Compound & Space group & System & Functional & Bulk modulus K [GPa] \\
\hline
Ir3PtSn8 & Pm-3m & - & MACE-MPA-0 (machine-learned potential) & 93 \\
Ba3Mg2CdO6 & C2 & - & MACE-MPA-0+D3(BJ) (machine-learned potential) & 76 \\
LaYH4 & P4/mmm & 1 + 1 superlattice & DFT (LDA) & 80 \\
Al4P2AsSb & P-42m & - & DFT (r2SCAN) & 76 \\